interstitial H near the interface of amorphous HfO2 on amorphous InGaZnO4, 1.8 Å into the amorphous HfO2 from interface 1, bonded to 1 O at charge +1, bonded to 1 In + 1 Zn at charge -1 by HISS (remark: one site in one model; shallow levels aren't counted) -> Fermi-level-independent charge state in the band gap of amorphous InGaZnO4 1 e
Ga-site Ge near the a-Al2O3/a-InGaZnO4 interface, in the amorphous InGaZnO4, 2.2 Å away from interface 1 by TASK (remark: one site in one model; shallow levels aren't counted) -> Fermi-level-independent charge state in the band gap of amorphous InGaZnO4 1 e
Ga-site Ge near the a-SiO2/a-InGaZnO4 interface, in the amorphous InGaZnO4, 2.5 Å away from interface 1 by DFT-HSE06 (remark: one site in one model; shallow levels aren't counted) -> Fermi-level-independent charge state in the band gap of amorphous InGaZnO4 1 e